Calculated properties

r2SCAN run on Dy2B4O9 in P-1 finished: band center of the strongest IR absorption = 950 cm-1, maximum IR mode intensity = 1252 km/mol, total integrated IR intensity = 13909 km/mol, highest polar LO phonon frequency = 1439 cm-1
HSE06 run on BaLaAuSeS2 in Cmcm finished: electronic dielectric constant = 6.15, refractive index = 2.48, optical anisotropy Δn = 0.194, reflectance in the transparent region below the gap = 0.181, clamped-ion polarisability = 24.3 Å³ per formula unit